Simulation summary

Calculations on triclinic TeSe3O in P1 (under biaxial strain of +1.5% in the (001) plane) with DFT-PBEsol yield a calculated electronic band gap of 1.08 eV.